Calculated properties

Q: What does r2SCAN+SOC give for Ta3WAs4 (No. 5)?
A: The enthalpy of formation is -0.4 eV per atom.

Task: estimate the PET-OMat-S (machine-learned potential) result for Ca4BiTe2Br (I4/mmm).
Answer: enthalpy of formation -1.5 eV per atom

Task: estimate the r²SCAN result for Pt5InGa (No. 123).
Answer: enthalpy of formation -0.4 eV per atom

Q: What does LAK give for BaSrBi2O2S3 (No. 8) (remark: doubtful: it includes the strain energy of another functional's geometry)?
A: The enthalpy of formation is -1.7 eV per atom.

Task: estimate the OFR2 result for BaSrHfNbO6 (F-43m) (remark: doubtful: it includes the strain energy of another functional's geometry).
Answer: enthalpy of formation -3.2 eV per atom

Q: What does PBEsol give for BaPtSn3 (I4mm)?
A: The enthalpy of formation is -0.7 eV per atom.

Task: estimate the PET-OMAD-S (machine-learned potential) result for Sr4SnS5 (No. 139).
Answer: enthalpy of formation -1.9 eV per atom

Task: estimate the optB88-vdW result for CaCu2SiSe4 (No. 121) (remark: doubtful: it includes the strain energy of another functional's geometry).
Answer: enthalpy of formation -0.7 eV per atom

Task: estimate the PBEsol result for Rh2CuAl (Fm-3m).
Answer: enthalpy of formation -0.5 eV per atom

Q: What does LDA give for In3Ga3SeS2Te3 (No. 1) (remark: doubtful: it includes the strain energy of another functional's geometry)?
A: The enthalpy of formation is -0.3 eV per atom.

Q: What does LDA give for TaRuIrAl (Pmmm)?
A: The enthalpy of formation is -0.6 eV per atom.

Q: What does r2SCAN+D3(BJ) give for At2I (C2)?
A: The enthalpy of formation is -0.4 eV per atom.